## gas-phase reaction BeEt2 → BeEt + Et
PBE0-D3(BJ) results
length of the Be-C bond to the dissociating ligand before dissociation: 1.688 Å
summed Wiberg-Mayer bond order to the departing ligand: 0.51
relaxed force constant of the breaking bond: 256 N/m
QTAIM charge of the leaving ligand in the reactant: -0.84 e
De (frozen fragment geometries): 398 kJ/mol